DFT results

lateral Zr diffusion within the coincidence-lattice interface of Ir(111) on Ti-terminated TiN(111), 16:13 lattice match, 13.9° rotation, strains of 0.8% and 0.8% in TiN | RPBE (remark: the same calculation in r2SCAN missed its lab check; an idealized interface; metastable, as the host can rebuild around the defect) | Zr_Ir–V_Ir pair migration barrier along [-101] 2.46 eV | Zr_Ir–V_Ir pair migration barrier along [1-21] 2.46 eV